Calculated properties

The reconfigured defect derived from C substituting for Al in NiAl (nickel monoaluminide) (space group Pm-3m, #221) was studied in LAK + defect scattering theory (remark: not checked against measurements; a host atom left its site as it relaxed), where its residual resistivity per atomic percent in the dilute limit equals 11.7 μΩ cm per at.%.

F on O's site next to Y on Al's site in α-Al2O3 (space group R-3c) (in its lowest form at each charge) was studied in DD-r2SCAN (remark: not checked against measurements), where its Ω_rel for q = -1 with E_F at the valence-band maximum equals 18.1 Å³, its relaxation volume for q = -1, E_F at the CBM equals 10.1 Å³, its dE_f/dε_∥ ((001) biaxial strain, tension positive, charge state -1, E_F = E_VBM) equals -765 meV/%, its strain derivative of the defect formation energy for uniaxial stress along [100] (tensile strain positive), charge state -1, E_F at the VBM, minimum over defect orientations equals -308 meV/% and its strain coefficient of the formation energy (tension positive) for uniaxial loading along [100] with free lateral relaxation, most positive over orientations, charge -1, Fermi level at E_V equals -200 meV/%.

The B–Al complex (BN–AlB) in h-boron nitride (space group P6_3/mmc, #194) (at the measured lattice, charge +1, spin 1/2, about Cs symmetry, nucleus: N with 3 B at 1.45 Å, 3.13 Å from the atom with the most spin) was studied in hybrid DFT (HSE06), where its isotropic ¹⁴N hfcc equals 2.37 MHz, its dipolar hyperfine coupling T of ¹⁴N (A∥ = A_iso + 2T) equals 0.84 MHz, its ¹⁴N quadrupole coupling constant e²qQ/h equals 0.13 MHz, its asymmetry parameter of the electric-field-gradient (EFG) tensor equals 0.09, its spin density integrated over the atom's Voronoi cell equals 0.015 electrons and its s-orbital spin population in the atom's PAW sphere equals 0.001 electrons.

Within HSE06 on r2SCAN+rVV10 geometries, Mg/Hf co-doped rocksalt Al0.75Sc0.25N with 2.08% Mg and 2.08% Hf on the cation sites (cell and ions relaxed to zero stress, single Al34Sc12HfMgN48 SQS cell) (remark: this method missed its lab check) is found to have a theoretical band gap E_g (counting any defect levels) of 2.79 eV.

Within r2SCAN+rVV10, a Si atom (bonded to 3 H and N, and to O of the surface) of intact adsorbed trisilylamine on pristine monoclinic ZrO2(-111) (0.75 nm⁻² coverage) (remark: at best metastable, as a reacted form is lower) is found to have a minimum Si–H bond length of 1.49 Å, a longest Si–H bond length of 1.58 Å, a r(Si-N) of 1.93 Å, an adsorbate–substrate bond distance d(Si–O) of 1.72 Å and a height above the topmost non-hydrogen atom of the adsorbate-free surface of 1.2 Å.

Within rev-vdW-DF2, substitutional Zn at the Zr site 4.6 Å below the Si-terminated ZrSi2(021) surface (setting with b > a > c, off-site relaxation of Zn) is found to have a Zn height above the topmost atoms of the clean surface of -3.41 Å, a Zn displacement from the ideal lattice site of 1.28 Å, a shortest d(Zn–Si) of 2.50 Å, a shortest d(Zn–Zr) of 3.04 Å, a Bader charge of the zinc atom of 0.13 e and a maximum atomic displacement d_max in the host of 0.97 Å.

A Si atom (bonded to 4 O at 1.62 to 1.66 Å; 2.7 Å from the defect's centre; 4.4 Å into the amorphous SiO2 from the interface) at an O vacancy (charge +2; 6.2 Å into the amorphous SiO2 from the interface) in a stack of monoclinic HfO2(001) on amorphous SiO2 was studied in r2SCAN ΔSCF on HSE06 geometries (remark: atoms' shifts narrowly missed their lab check; one small model of the interface; includes a wider rearrangement of the stack; atoms move off their sites; the frozen core made Si's shifts 12% too large in test molecules; not converged with the cell's size), where its defect-induced shift in the Si 2p binding energy of the same atom equals 0.82 eV.

Within r2SCAN+rVV10, the reaction Fe(acac)2* + F* + Sn(acac)2(g) → Fe(acac)3* + SnF(acac)(g) at a top Fe atom (originally bonded to 5 F) on FeF3(01-12), fivefold site (1.33 nm² slab cell) (remark: not checked against measurements; a state may be metastable; crowded by its periodic images) is found to have a ΔE_uptake of the ligand of 0.73 eV.

Within DFT (PBEsol), a kink in the step along [1-11] on the (110) surface of W (space group Im-3m) (unreconstructed, from the vicinal (13 11 -4) surface with kinks 9.1 Å apart and terraces 9.3 Å wide) (remark: not checked against measurements; depends on the convention for the step's length, here its perpendicular projection) is found to have an E_kink for one of the two kink types of 313 meV.

A Te substitutional on O (TeO) in wurtzite zinc oxide (net spin moment: 0 μB for charge +4, 1 μB for charge +3, metastable defect configuration for charge +3) was studied in DD-r2SCAN (remark: the same atoms are lower as another defect; a lower electronic state was found; one charge is never the lowest (negative U); an unsure charge correction; one vibration describes it poorly; such values missed their lab check), where its Huang-Rhys parameter for charge state +4, from the relaxed geometry of charge state +3 equals 48, its effective harmonic phonon energy of the q = +4 potential energy curve in the +4/+3 configuration coordinate diagram equals 38 meV, its Huang-Rhys parameter for charge state +3, from the relaxed geometry of charge state +4 equals 48, its effective harmonic phonon energy of the q = +3 potential energy curve in the +4/+3 configuration coordinate diagram equals 26 meV and its 0 K emission peak width (FWHM) for capture of a CBM electron by the +4 charge state equals 0.35 eV.

A surface Cu atom (bonded to 9 Cu, and to 2 C of the adsorbate; 0.2 Å above the adsorbate-free surface's top heavy atom) beside intact adsorbed tricarbonyl(1,3-cyclohexadiene)ruthenium on bare (111)-oriented copper surface (1.14 nm⁻² coverage) was studied in r2SCAN ΔSCF on r2SCAN+rVV10 geometries (remark: its lab check passed, but had no case like this; partly dissociated, with a bond stretched by over 18%; at best metastable, as a reacted form is lower), where its Cu 2p3/2 core-level binding energy relative to E_F (calibrated against one experimental peak) equals 932.65 eV, its E_B(Cu 2p3/2) − E_B(substrate Cu 2p3/2) equals -0.15 eV, its Cu 2p3/2 XPS shift due to initial-state effects, measured from the substrate's own peak equals -0.19 eV and its final-state (screening) contribution to the Cu 2p3/2 binding energy shift from the substrate line equals 0.04 eV.

The band of the bend of CH bonded to two C and Ir (the highest in wavenumber of 5 such; 3 modes per cell) at the reacting site after the step O-H* + Ir(MeCp)(chd) → O-Ir(chd)* + MeCpH (chd = 1,3-cyclohexadiene) on α-cristobalite SiO2(101) with 4.9 single silanols per nm² (1.6 nm² cell) was studied in r2SCAN+rVV10 (remark: such values missed their lab check in r2SCAN+rVV10; the product may have lower forms), where its intensity-weighted average harmonic wavenumber equals 1112 cm-1 and its harmonic frequency with H replaced by D equals 829 cm-1.

Within ωB97X-D3(BJ), the gas-phase protolysis Ti(N(CH3)2)3Cp + CH3OH → Ti(N(CH3)2)3(CH3O) + CpH is found to have a S(products) − S(reactants) at 298 K and 1 bar of 47.8 J/(mol K) and a ZPE contribution to the enthalpy of reaction of -7.8 kJ/mol.

The reaction Zr(CH3COO)3* + F* → Zr vacancy + ZrF(CH3COO)3(g) at a top Zr atom (originally bonded to 6 F) on β-ZrF4(100) (1.54 nm² cell) was studied in r2SCAN+rVV10 (remark: not checked against measurements), where its E_des of the etch product equals 5.10 eV.

Within ωB97M-V/SMD//B3LYP-D4, the cleavage of the Ge–O bond by H3PO4 in water for the Ge(OH)3-OSiH3 cluster model of oxidized SiGe (with 2 extra explicit water molecules and 1 M etchant, via an associative route) (remark: this method missed its lab check) is found to have an electronic energy of the reactant complex relative to the isolated reactants of -45.6 kJ/mol, an electronic energy of the first transition state (Ge-O bond formation) relative to the separated reactants of -36.8 kJ/mol, an electronic energy of the first intermediate (adduct) relative to the separated reactants of -49.2 kJ/mol, a relative electronic energy of TS2 (H transfer, separated reactants as zero) of -27.8 kJ/mol, an electronic energy ΔE of intermediate 2 (adduct) referenced to the free reactants of -31.8 kJ/mol and an electronic energy of TS3 (Ge-O bond cleavage) relative to the separated reactants of -29.8 kJ/mol.

A surface Hf atom (bonded to 6 O, and to Cl of the adsorbate; 1.1 Å below the adsorbate-free surface's top heavy atom; one of 2 alike) beside intact adsorbed SiCl4 on pristine monoclinic HfO2(001) (0.95 nm⁻² coverage) was studied in r2SCAN on r2SCAN+rVV10 geometries (remark: the surface is metastable, as it has a lower form; at best metastable, as a reacted form is lower), where its atoms-in-molecules (AIM) charge on Hf in the ground state equals 2.61 e, its final-state Bader charge of Hf, including the core-hole charge equals 2.74 e and its initial-state Hf 4f7/2 CLS range over like atoms (max − min) equals 0.09 eV.